crystal, case, theory, remark, net Co atom uptake per ALD cycle at 200 °C [atoms/nm²], net Si atom uptake per ALD cycle at 200 °C [atoms/nm²], net Co atom uptake per ALD cycle at 300 °C [atoms/nm²], net Si atom uptake per ALD cycle at 300 °C [atoms/nm²], net Co atom uptake per ALD cycle at 400 °C [atoms/nm²], net Si atom uptake per ALD cycle at 400 °C [atoms/nm²]
Co2(CO)8/SiHCl3/H2 thermal ALD of CoSi2 (dosed in that order) on Co/Si-terminated CoSi2(110), "doses: 10 Pa for 2 s then 100 Pa for 10 s then 100 Pa for 10 s, with 5 s purges", a mean-field microkinetic model on optB88-vdW//rev-vdW-DF2 (worse than guessing on published processes), "this model missed its lab check; growth from the precursor alone may be false; the model has no sink for the precursor's carbon, so any that stays limits growth; unlimited, CVD-like growth from an endless supply of gas, off the film's composition, with solid C favoured", 0.67, 0.014, 21, 0.022, 240, 0.032